At the LAK level, Ba2CaMoO6 in C2/m (remark: doubtful) shows an electron band mass of 0.94 m₀.

At the r2SCAN level, Sr2LuNbO6 in No. 12 (remark: doubtful) shows an electron band mass of 0.83 m₀.

According to MS-PBEl, magnesium tetraboride in No. 62 ((001) in-plane biaxial strain of +3.6%, no out-of-plane cell relaxation) (remark: doubtful: the gap is so narrow that the bands may be inverted) has an electron band mass of 0.44 m₀.

According to PBEsol, anatase HfO2 in I41/amd has an electron band mass of 0.58 m₀.

According to r2SCAN, CsKSF6 in P312 (remark: doubtful) has an electron band mass of 2.41 m₀.

At the LDA level, CaSn2Te3 in No. 164 (+1% (0001) biaxial strain) shows an electron band mass of 0.15 m₀.

According to PBEsol+D3, gallium(III) sulfide in No. 109 has an electron band mass of 0.30 m₀.

According to LAK, a 2D form of ScSbSe3 (+0.8% equibiaxial in-plane strain) has an electron band mass of 0.44 m₀.

At the r2SCAN level, SnZn3S2Se2 in No. 35 shows an electron band mass of 0.29 m₀.

At the PBEsol level, YGe2TaO8 in I-4m2 (+3% uniaxial strain along [001]) (remark: doubtful) shows an electron band mass of 0.45 m₀.

According to PBEsol, calcium pyrotantalate in No. 227 (+1.6% strain along the [111] axis, no transverse cell relaxation) has an electron band mass of 0.70 m₀.

According to PBEsol, Sr2SiCN4 in No. 12 (-2.4% (001) biaxial strain) has an electron band mass of 0.57 m₀.